Crystal & Space group & Method & First-order pressure coefficient of the electronic gap [meV/GPa] & Computed derivative of the band gap with respect to ln V [eV] & Computed rate of change of the minimum vertical gap with the natural logarithm of volume [eV] & Volume scaling exponent of the magnetic moment & Bulk modulus [GPa] \\
\hline
SrCo(CO3)2 & P-1 & r2SCAN+U & -2.2 & 0.19 & -0.10 & 0.01 & 88.7 \\